Task: estimate the vdW-DF2 result for pyridine adsorbed on bare Ni(100) (coverage 1.04 per nm², intact).
Answer: closest bonding distance of adsorbate N to surface Ni 1.99 Å